Compound	Symmetry	Method	Result
Y2CoTi2N5	C2/m	r2SCAN	volume 13.6 Å3/atom
GeSi2O6	P42/mnm	r2SCAN	crystallographic density Dx 5.01 g cm⁻³; signed distance to the hull of all other phases (positive above) 112 meV/atom; cohesive energy 5.87 eV/atom
Mn3CdN	Pm-3m	r2SCAN	volume 13.3 Å3/atom
Sc3GaO6	Ia-3	r2SCAN+U	volume 11.4 Å3/atom